When non-crystalline Si0.88Al0.12O0.496N0.963 is calculated with r2SCAN+rVV10 (remark: a learned potential made the glass), the glass-limit thermal conductivity at 300 K from Cahill's formula is 1.5 W/mK, the high-temperature k_min from the Cahill model is 2.2 W/mK, the longitudinal elastic wave speed is 9.11 km/s and the shear wave speed is 5.30 km/s.
When amorphous In58Sn26W16 oxide is calculated with r2SCAN+rVV10 (remark: a learned potential made the glass), the glass-limit thermal conductivity at 300 K from Cahill's formula is 0.83 W/mK, the high-temperature k_min from the Cahill model is 0.91 W/mK, the longitudinal elastic wave speed is 4.51 km/s and the shear wave speed is 2.33 km/s.